{"compound": "hexagonal Mg₂Ni", "system": "+1% biaxial strain in the (11-20) plane", "method": "GGA-PBEsol", "density of states within about 0.4 eV of the Fermi energy [states/eV per atom]": 0.506, "energy relative to the unstrained structure [meV per atom]": 1.456, "average of the two in-plane principal stresses (tension taken as positive) [GPa]": 1.391}
{"compound": "NiAuIn₂", "space_group": "P2/m, monoclinic", "system": "-0.75% biaxial strain in the (100) plane", "method": "GGA-PBEsol", "density of states within about 0.4 eV of the Fermi energy [states/eV per atom]": 0.385, "average of the two in-plane principal stresses (tension taken as positive) [GPa]": -0.812}
{"compound": "LiPrTl2", "space_group": "R-3m", "system": "-1.2% biaxial strain in the (10-10) plane", "method": "GGA-PBE", "density of states within about 0.4 eV of the Fermi energy [states/eV per atom]": 1.627, "maximum spin magnetic moment on a single atom [μB]": 2.142, "energy relative to the unstrained structure [meV per atom]": 22.80, "average of the two in-plane principal stresses (tension taken as positive) [GPa]": -0.634}
{"compound": "LaAl₆", "space_group": "P4/nbm, tetragonal", "method": "rSCAN", "density of states within about 0.4 eV of the Fermi energy [states/eV per atom]": 0.269}
{"compound": "In₃Ti₂AlO₉", "space_group": "P3̄m1, trigonal", "method": "GGA-PBE", "density of states within about 0.4 eV of the Fermi energy [states/eV per atom]": 0.177}
{"compound": "Fe₇Co₆Ni", "space_group": "P2/m, monoclinic", "system": "-1% biaxial strain in the (001) plane", "method": "revPBE", "density of states within about 0.4 eV of the Fermi energy [states/eV per atom]": 0.755, "spin polarization ratio near the Fermi energy [%]": -62.61, "maximum spin magnetic moment on a single atom [μB]": 2.795}
{"compound": "HfTa5C6", "space_group": "P-3m1", "system": "-2.4% uniaxial strain along [0001]", "method": "GGA-PBEsol", "density of states within about 0.4 eV of the Fermi energy [states/eV per atom]": 0.292, "energy relative to the unstrained structure [meV per atom]": 10.20, "applied uniaxial stress (σ > 0 for tension) [GPa]": -11.91}
{"compound": "HfWO₄", "space_group": "Pmn2₁, orthorhombic", "system": "+2.4% biaxial strain in the (001) plane, other dimensions held", "method": "GGA-PBE", "density of states within about 0.4 eV of the Fermi energy [states/eV per atom]": 0.408, "average of the two in-plane principal stresses (tension taken as positive) [GPa]": 10.81}